Simulation summary

[HSE06+SOC] AlP/GaP0.5As0.5 (substrate: Al0.125Ga0.875P(001)): conduction band offset of GaP0.5As0.5 with respect to AlP = 0.603 eV, valence band offset of AlP with respect to GaP0.5As0.5 = -0.991 eV, computed band gap of AlP = 2.211 eV, computed band gap of GaP0.5As0.5 = 1.824 eV
[r2SCAN+rVV10] single-layer phosphorene contacted by Sn(100): unrelaxed interfacial cleavage energy = 0.473 J/m2, out-of-plane spacing between the 2D layer and the electrode = 3.252 angstrom, contact work function = 4.192 eV, vacuum level with the sheet relative to that without it = 0.335 eV